DFT results

Compound	Space group	Theory	Remark	YRh2B2C–YCo2B2C mixing energy (I4/mmm endmembers as reference) [meV/atom]
YCoRhB2C	I-4m2	DFT-HSE06	doubtful: it includes the strain energy of another functional's geometry	4.264